DFT results

According to r2SCAN+rVV10, a surface W atom (bonded to H and 10 W, and to C of the adsorbate; level with the adsorbate-free surface's top heavy atom) beside reacted SiMe3(NHSiMe3) (split into C5H16NSi2 (on W) and CH3 (on W)) on bare W(110) slab (surface coverage 0.88 nm⁻²) (remark: other products may be lower) has a bond distance R(W–H) of 2.13 Å, a shortest W-W bond distance of 2.67 Å, a maximum bond distance r_max(W–W) of 3.16 Å and a W–C bond length to the adsorbate of 2.33 Å.